Within PBE, a (110) slab of LaTaN2F2 [Cmc2_1] (7.5 Å slab) is found to have an electron affinity χ of 2.20 eV.

A neutral O vacancy (site 2 of 4) in SnSiO4 [P2_1] (24-atom supercell, referenced to the pure elements) was studied in LAK (remark: doubtful: it includes the strain energy of another functional's geometry), where its defect formation enthalpy ΔH_f equals 3.91 eV.

Within RPBE, a (110) slab of IrCoAl2 [Fm-3m] (12.4 Å slab) is found to have a theoretical band gap E_g of 0.00 eV.

The (11-20) surface of InGaBP3 [P3m1] (3.7 Å film) was studied in HSEsol, where its electron affinity χ equals 3.61 eV.

Within MACE-MPA-0 (machine-learned potential), a neutral O vacancy (site 1 of 3) in GeSi3O8 [Cmmm] (24-atom supercell, referenced to the pure elements) is found to have a defect formation enthalpy ΔH_f of 5.81 eV.

BN [Fmm2] was studied in HSE06@PBE, where its theoretical band gap E_g equals 4.61 eV. In the lab, BN (phase not stated) shows a band gap of 6.4 eV (300 K, indirect).

A (100) slab of CrNbO4 [I-4m2] (7.7 Å slab) was studied in PBEsol, where its electron affinity χ equals 4.61 eV.

A sheet of SnSSe [P3m1] (5 layers) was studied in r2SCAN+D3(BJ), where its electron effective mass equals 0.37 m_0.

A neutral S vacancy in Cd2SSe [P4/mmm] (32-atom cell) was studied in PBE, where its average DOS within approximately ±0.4 eV of the Fermi level equals 0.113 states/eV per atom.

A (100) slab of ZrNiGe2 [Pmn2_1] (5.9 Å slab) was studied in LDA, where its work function equals 4.36 eV.

Within optB86b-vdW, a (001) slab of Nb (11.6 Å slab) is found to have an average DOS within approximately ±0.2 eV of the Fermi level of 1.318 states/eV per atom.

Within PBEsol, InAl3O6 [R3] is found to have a lattice parameter along the a axis of 4.965 angstrom, a unit-cell parameter c of 13.32 angstrom, a calculated density of 5.111 g/cc, an average distance from each atom to its closest neighbor of 1.898 angstrom and a mean nearest-neighbour (NN) distance of aluminum for a coordination number of 6 of 1.936 angstrom.

A neutral B vacancy in calcite-type InBO3 [R-3c] (40-atom cell) was studied in HSE06@PBE, where its theoretical gap between the highest occupied and lowest unoccupied levels equals 1.714 eV, its total spin magnetic moment of the cell equals 3 μB and its maximum atom-resolved spin moment equals 0.545 μB.

Within PBE+D3(BJ), a sheet of BiSbTe3 [R3m] (1 layer) is found to have a cleavage energy of 0.47 J/m².

ScBN2 [Pmc2_1] was studied in PBEsol, where its V/N equals 9.5 A^3/atom.

Within PBEsol, a (11-20) slab of LiBiO3 [R-3c] (8.1 Å slab) is found to have an electron affinity χ of 6.88 eV.